[r²SCAN+rVV10] (101) surface of α-cristobalite SiO2 with 4.9 Q³ silanols/nm², band of the Si-O stretch of O bonded to Hf and Si (mixed with the Hf-O stretch of O bonded to Hf and Si; one mode per cell) at the reacting site before the step O-HfI3* + H2S → O-HfI2(SH)* + HI (earlier: HfI4 binds at O-H and loses I as HI), simulation cell of 1.6 nm²: mean bond distance of the stretching bonds = 1.622 Å, bond-projected interatomic force constant in Cartesian coordinates = 22.3 eV/Å², fraction of the band's vibrational character from the assigned motion = 51 %